Calculations on a free-standing (0001) slab, 0.71 nm thick, of WC (P-6m2) (5-atomic-layer slab, W termination on both surfaces, ordered N overlayer adsorbed on the upper one at a coverage of 6.8 atoms/nm², 300 K, current ∥ [1-100]) with RPBE on rescaled r2SCAN geometries (remark: not checked against measurements) yield a ballistic conductance per unit width at E − EF = -0.2 eV of 6.46 G₀/nm, a ballistic conductance per unit width at E − EF = -0.1 eV of 6.68 G₀/nm, a ballistic conductance per unit width at E − EF = +0.1 eV of 5.10 G₀/nm and a ballistic conductance per unit width at E − EF = +0.2 eV of 3.78 G₀/nm. With PBEsol on HSE06 geometries, we obtain for substitutional Sc on the Hf site complexed with an O-site vacancy in HfO2 (Pca2_1) (charge +2, spin 1/2, on the O site with 3 Hf at a mean 2.10 Å, about C1 symmetry, nucleus: O with 3 Hf at 2.03 to 2.26 Å, 2.54 Å from the atom with the most spin) (remark: the electron may be partly the host's own; the sign means little, as η is near 1) a ¹⁷O quadrupole coupling constant of 1.96 MHz.